We ran r²SCAN+rVV10 on tetragonal SrTiO₃(001) with TiO₂ termination, initially bare, after exchange of 9.9 O/nm², each for 2 F (lateral cell area of 1.21 nm²) (remark: a rebuilt layer, which a real surface needn't reach; the slab may be too thin) and found that its pre-modification mean Bader charge, lifted surface Sr bonded to 5 added F is 1.62 e, its average Bader charge after modification on lifted surface Sr bonded to 5 added F is 1.74 e, its average length of the intact Sr–O back bonds before surface modification (lifted surface Sr bonded to 5 added F) is 2.694 Å and its mean interatomic distance r(Sr–O) in the modified structure for intact back bonds of outward-displaced surface Sr coordinated by 5 added F is 3.225 Å.

When the aqueous cleavage of the Ge-Ge bond of Ge(GeH3)2(OH)-GeH3 (a cluster model of germanium) by acid hydrolysis with H3O⁺ (3 further explicit waters, etchant at 1 mol/L, direct path with no adduct) is calculated with PBE0-D3(BJ)/SMD//B3LYP-D4 (remark: this method missed its lab check; the change with temperature is unreliable; probably too high, as the hydronium must stay beside the bond; ωB97M-V's barriers for Ge and SiGe are far above those from measured etch rates), the log10 of the per-bond transition state theory rate in s⁻¹ at 80 °C in 1 M etchant is -13.1 and the log10 of the per-bond transition state theory rate in s⁻¹ at 160 °C in 1 M etchant is -10.2.

We ran HSE06-D3(BJ)//r²SCAN+rVV10 on the reaction N-AlMe(NH2)* + NH3 → N-Al(NH2)2* + CH4 (co-reactant's ligand exchange; following N-H* + AlMe3 → N-AlMe2* + CH4 and then N-AlMe2* + NH3 → N-AlMe(NH2)* + CH4; the grafted Al is bonded to one N and two NH2 of the surface) on β-Si₃N₄(0001) surface with 6.0 NH₂/nm² and 6.0 NH/nm² (periodic cell with a 1.50 nm² cross section) and found that its calculated initial band gap E_g of the thin slab with its surface states is 4.22 eV, its vacuum-referenced highest occupied level of the unreacted slab is -5.14 eV, its slab LUMO energy relative to vacuum before the reaction step is -0.93 eV, its calculated electronic gap of the thin slab model with its surface states following the reaction and release of any volatile product is 4.19 eV, its energy of the slab's highest occupied state with respect to vacuum after reaction and desorption of any gaseous byproduct is -5.02 eV and its vacuum-referenced LUMO level of the slab after the step and desorption of any gaseous product is -0.83 eV.

When the band of the O-H stretch of weakly hydrogen-bonded OH bonded to Hf and Si (one mode per cell) at the reacting site after the step B-O-H* + HfCl4 → B-O-HfCl3* + HCl (earlier: BCl3 binds at O-H and loses Cl as HCl, then H2O replaces the grafted group's Cl with OH, releasing HCl (twice)) on α-cristobalite SiO2(101) with 4.9 single silanols per nm² (1.6 nm² cell) is calculated with r²SCAN+rVV10 (remark: the product may have lower forms), the avg. bond length (stretching bonds) is 0.974 Å, the Cartesian harmonic force constant k coupling the two atoms along their bond is 43.9 eV/Å² and the hydrogen-bonding distance r(H···Cl) is 2.35 Å.

When Moᵢ in zinc-blende gallium monoarsenide (F4̄3m) (overall spin moment 1 μB when the defect charge is +1, 0 μB when it is 0) is calculated with r²SCAN + one-dimensional multiphonon theory with HSE06 coupling (remark: other routes probably dominate; such values missed their lab check badly, and real capture can be far faster), the direct multiphonon electron capture cross-section at 300 K, charge state +1 is 1.3e-15 cm².

We ran r²SCAN on an In atom (bonded to 6 O; 3.89 Å from the defect) at an O vacancy holding one H (charge -1; as H on metal; the missing O was bonded to 2 Ga and 2 Zn; nearest metals Ga at 1.8 Å, Zn at 2.2 Å, Ga at 2.4 Å, Zn at 3.3 Å and Ga at 3.6 Å) in non-crystalline In–Ga–Zn oxide with [In]:[Ga]:[Zn] = 1:3:2 (remark: not checked against measurements; a learned potential made the glass; metals trap two of the electrons, and in HSE06 such forms are almost never as stable as charge +1; without the cell's charged background, about 0.2 eV higher per unit of positive charge; with the core hole its sign may differ) and found that its In 1s binding energy shift in the initial-state approximation, relative to the In mean in the pristine film is -0.15 eV and its In 1s BE shift (initial state only, same atom, defective minus pristine) is 0.21 eV.

When the reaction Zr(py)2* + 4 F* → Zr vacancy + ZrF4(py)2(g) (py = pyridine) at a top Zr atom (originally bonded to 6 F) on glassy ZrF₄ (lateral cell area of 1.39 nm²) is calculated with r²SCAN+rVV10 (remark: not checked against measurements; one site of one small amorphous model), the E_des of the etch product is 3.97 eV.

When Ga vacancy near the pseudomorphic Al₀.₂₅Ga₀.₇₅N/GaN(0001) interface (GaN side of interface 2, the N-face (0001̄) of GaN facing Al₀.₂₅Ga₀.₇₅N, 4.2 Å in, 4 N neighbours) is calculated with HSE (remark: one site in one model; a metastable level; the defect moves or rebonds away from this site; a broken-symmetry spin state; this method missed its lab check), the energy of the +2/+1 transition level relative to the valence-band edge of GaN is 0.94 eV, the conduction band minimum of GaN minus the (+2/+1) charge transition level is 2.27 eV, the energy of the +2/+1 transition level relative to the valence-band edge of Al₀.₂₅Ga₀.₇₅N is 1.12 eV and the conduction band minimum of Al₀.₂₅Ga₀.₇₅N minus the (+2/+1) charge transition level is 2.60 eV.

When Rh(acac)(CO)2 adsorbed on Rh(211) precovered with 1.7 acac per nm² (1.78 nm² cell, acac: acetylacetonate) is calculated with optB88-vdW//rev-vdW-DF2 (remark: the same calculation in rev-vdW-DF2 missed its lab check on clean surfaces; an adsorbed state may be short-lived; it binds differently on the clean surface), the weakening of adsorption relative to the clean surface (positive if weaker) is 0.77 eV.

When CH₃CH(CH₃)OH* → CH₃C(CH₃)OH* + H* on Mo(110) already carrying 4.5 × 10¹⁴ N(CH₃)₂/cm² (simulation cell of 1.12 nm² in the surface plane) is calculated with optB88-vdW//rev-vdW-DF2 (remark: the same calculation in rev-vdW-DF2 missed its lab check on clean surfaces' barriers; the layer rearranges into a higher form than its reference, and a lower one may exist; it binds differently on the clean surface), the transition-state energy relative to that on the clean surface, both referenced to the gas phase is 1.50 eV.

We ran HSE on hydrogen interstitial near the heterointerface of an amorphous La₂O₃ film on amorphous SiO₂ (amorphous SiO₂ layer, 4.2 Å away from interface 1, bonded to 1 oxygen when the charge is +1 and to 1 silicon when it is -1) (remark: one site in one model; this method missed its lab check) and found that its isotropic H-1 hyperfine coupling constant of the atom with the largest spin density, charge state 0 is 1451.6 MHz.

We ran transition-state theory with Eckart tunneling on ωB97M-V//ωB97X-D3(BJ) on the gas-phase protolysis Ir(acac)3 + CH3OH → Ir(CH3O)(acac)2 + Hacac (Hacac: acetylacetone (enol), acac: acetylacetonate) (remark: this method missed its lab check on rates; in ωB97M-V at 300 °C it's limited by the products' separation, so only an upper bound) and found that its log10(k_∞/k_coll) at 100 °C is -21.8, its log10(k_∞/k_coll) at 200 °C is -16.7, its log10(k_∞/k_coll) at 300 °C is -13.3 and its log10(k_∞/k_coll) at 400 °C is -11.4.

We ran r²SCAN on the (0001) surface plane of AlN (aluminium nitride) (P6₃mc) (outermost N atom on one face of a stepped 19.9 Å wurtzite slab, 6.21 Å × 6.21 Å cell, γ = 60°) (remark: may depend on the slab's thickness) and found that its QTAIM atomic charge is -2.35 e and its shortest N-Al interatomic distance is 1.786 Å.

We ran r²SCAN+rVV10 on a shorted capacitor with a tetragonal BaTiO₃ (001) ferroelectric layer (P4mm) on SrRuO₃(001) with SrO termination and under Ag(001) (TiO₂-ended film 17 cation planes thick, cubic perovskite SrRuO₃ and fcc Ag in-plane matched to the film, abrupt single-domain, polarization pointing down) (remark: not checked against measurements; carriers spilled into the film in r2SCAN+rVV10, so barriers and fields reflect a pinned band edge, not the interface) and found that its out-of-plane polarization ratio P_mid-film/P_bulk is 104 %.

When an O atom (neighbours Ga at 1.83 Å (which has 4 O), Ga at 1.89 Å (4 O), Ga at 1.98 Å (5 O); 2.41 Å from the defect) at interstitial H (charge -1; as H on metal; nearest metals Ga at 1.6 Å, Ga at 1.8 Å, Ga at 3.3 Å, Ga at 3.3 Å and Ga at 3.4 Å) in Ga₂O₃ in the amorphous phase is calculated with HSE06 ΔSCF on r²SCAN geometries (remark: not checked against measurements; a learned potential made the glass; usually not the lowest form at this charge; without the cell's charged background, about 0.2 eV higher per unit of positive charge), the O 1s core-level binding energy shift relative to the O average in the defect-free film is -0.34 eV.

When an O atom (neighbours Zn at 1.90 Å (which has 2 O), In at 2.07 Å (5 O), In at 2.13 Å (5 O); 3.03 Å from the defect) at an O vacancy holding one H (charge 0; as H on metal; the missing O was bonded to 1 Ga and 3 Zn; nearest metals Zn at 1.5 Å, Zn at 1.9 Å, Zn at 2.3 Å, Ga at 2.5 Å and In at 3.6 Å) in non-crystalline In–Ga–Zn oxide with [In]:[Ga]:[Zn] = 1:3:6 is calculated with HSE06 on r²SCAN geometries (remark: a learned potential made the glass; it may ionize in a larger cell; this form is never the stable one in HSE06), the site-projected s spin magnetisation (PAW sphere) is 0.006 electrons and the α minus β p-electron population in the atom's PAW sphere is 0.037 electrons.

When AlN:Ca,O (rock salt, Ca cation fraction 2.08%, O anion fraction 2.08%) (no applied stress, one SQS realization with cell contents Al₄₇CaN₄₇O) is calculated with r²SCAN+rVV10, the effective coordination number around O is 5.4 and the mean bond distance of O to its bonded neighbours is 2.067 Å.

When Al_Zr in HfZrO₄ (hafnium zirconate) (Pc) (overall spin moment 2 μB when the defect charge is +1, 1 μB when it is 0) is calculated with DD-r²SCAN (remark: the same atoms are lower as another defect; the host also self-traps holes; such values missed their lab check), the Franck-Condon photoionization energy for hole release from charge +1 is 2.32 eV.

When Hf₀.₅Zr₀.₅O₂ (polar orthorhombic, No. 29) doped with Y on 12.5% of cation sites and F on 6.25% of anion sites (no applied stress, one SQS realization with cell contents Hf₁₄Zr₁₄Y₄O₆₀F₄) is calculated with r²SCAN+rVV10, the average Bader charge of Y is 2.26 e, the average Bader charge of Hf is 2.73 e, the average Bader charge of Zr is 2.69 e, the average Bader charge of O is -1.36 e and the average Bader charge of F is -0.82 e.

We ran GGA-PBEsol on the band of the bend of GeH bonded to Ge and two Si (2 modes per cell) at the reacting site after the step SiH3CH3(g) → SiH2CH3* + H* (at the two atoms of one dimer (bare Ge and bare Ge)) on Si(001)-2×1 with all other surface sites capped by H (lateral cell size 2.4 nm²) (remark: not checked against measurements; the product may have lower forms) and found that its infrared intensity per cell for polarization perpendicular to the surface is 0.4 km/mol.

We ran HISS on the Zn_Ga–Al_Ga center in alpha-gallium mononitride (overall spin moment 1 μB when the defect charge is 0, 0 μB when it is -1) (remark: such values missed their lab check) and found that its effective phonon energy ħΩ in charge state 0, along the 0/-1 configuration coordinate is 26 meV, its relaxation energy in charge state -1, from the equilibrium geometry of charge state 0 is 0.99 eV, its Huang-Rhys parameter for charge state -1, from the relaxed geometry of charge state 0 is 24, its effective phonon energy ħΩ in charge state -1, along the 0/-1 configuration coordinate is 37 meV and its emission linewidth at 0 K for electron capture by the 0 charge state is 0.47 eV.

We ran HSE06-D3(BJ)//r²SCAN+rVV10 on the reaction PH3(g) + Cl* → PH2* + HCl(g) (exchange with a surface group; the molecule's H atom bonds to the surface group's Cl atom, and the rest of the molecule stays on the surface) at a surface In atom at the trench's edge on otherwise clean (001) surface of InAs in the β2(2×4) structure (H on an adjacent As, 2.96 nm² surface cell) (remark: not checked against measurements; the saddle may be that of another motion) and found that its barrier height referenced to the adsorbed state is 1.33 eV, its apparent activation energy (TS relative to the separated reactants) is 0.36 eV, its E_a,rev (from adsorbed products) is -0.01 eV and its overall kinetic barrier for reaction and desorption (largest cumulative climb between any state and a later one) is 1.98 eV.

When an Al atom (bonded to 4 O at 1.76 to 1.88 Å and 1 N at 1.98 Å; bonded to the added N; 3.2 Å into the amorphous Al2O3 from the interface) at an O vacancy with added N (charge +5; 5.0 Å into the amorphous Al2O3 from the interface) in a stack of all-amorphous Al₂O₃-on-InGa₃Zn₂O₈ stack is calculated with HSE (remark: one small model of the interface; includes a wider rearrangement of the stack; atoms move off their sites), the ground-state IAO charge of Al is 1.26 e.

When a surface Hf atom (bonded to 5 O, and to F of the adsorbate; 0.8 Å below the adsorbate-free surface's top heavy atom) beside intact adsorbed XeF2 on bare monoclinic-phase HfO₂ (001) substrate (surface coverage 0.95 nm⁻²) is calculated with PBEsol ΔSCF on r²SCAN+rVV10 geometries (remark: its lab check passed, but had no case like this; the surface is metastable, as it has a lower form; at best metastable, as a reacted form is lower; less sure for a transition metal in a compound), the Hf 4f7/2 binding energy shift relative to the substrate peak is 0.17 eV.